DFT results

r²SCAN run on AgCu3 in Imma finished: density of states within about 0.2 eV of the Fermi level = 0.272 states/eV per atom
v2-sregTM run on Hf2ZnIn, (110) thin film, about 8 Å thick finished: density of states within about 0.2 eV of the Fermi level = 0.937 states/eV per atom
r²SCAN run on Ta2VMo3 in P4/mmm, #123 finished: density of states within about 0.2 eV of the Fermi level = 0.715 states/eV per atom
LDA run on NbRhNi(100) slab in Amm2, #38, 13.5 Å film finished: density of states within about 0.2 eV of the Fermi level = 0.717 states/eV per atom
PBEsol run on Y6Al2O in Fm-3m, #225 finished: density of states within about 0.2 eV of the Fermi level = 0.771 states/eV per atom
r²SCAN run on LaRhSi(001) slab in P213, #198, 6.3 Å film finished: density of states within about 0.2 eV of the Fermi level = 0.582 states/eV per atom
mTASK run on Ag4Al5 in P-1, #2 finished: density of states within about 0.2 eV of the Fermi level = 0.259 states/eV per atom
rVV10 run on Ba5Ga(110) slab in P4/mmm, #123, 8.8 Å film finished: density of states within about 0.2 eV of the Fermi level = 1.655 states/eV per atom
r2SCAN+SOC run on Y3PtZn2 in P-3m1, (11-20) surface, 9.8 Å film finished: density of states within about 0.2 eV of the Fermi level = 0.609 states/eV per atom
HSE06 run on L21 ScCu2Ga(110) slab, 6.5 Å film finished: density of states within about 0.2 eV of the Fermi level = 0.353 states/eV per atom
optB88-vdW run on Cr3Co in Cmcm, #63 (remark: doubtful) finished: density of states within about 0.2 eV of the Fermi level = 0.764 states/eV per atom, spin polarisation near the Fermi level = 53.68 %, largest spin moment on one atom = 1.195 μB
rMS-RPBEl run on La3CoAl3Si2, (10-10) thin film, about 12 Å thick (on the ordered crystal's own axes), with Sc for the outermost La finished: density of states within about 0.2 eV of the Fermi level = 0.535 states/eV per atom
PBEsol run on Ni3InAl2, (110) thin film, about 8 Å thick (on the ordered crystal's own axes), with Si for the outermost Al finished: density of states within about 0.2 eV of the Fermi level = 0.510 states/eV per atom
r²SCAN run on ZrTa2Al4(101) slab in I4/mmm, #139, 8.4 Å film finished: density of states within about 0.2 eV of the Fermi level = 0.641 states/eV per atom
HSE12s run on Sc3Pt2, (10-10) thin film, about 12 Å thick finished: density of states within about 0.2 eV of the Fermi level = 0.595 states/eV per atom
LDA run on TiTa2Nb2 in C2/m finished: density of states within about 0.2 eV of the Fermi level = 1.556 states/eV per atom